PBE run on Sr2ZrTiO6 [#127] finished: energy relative to the I4/m order = 2.829 meV/atom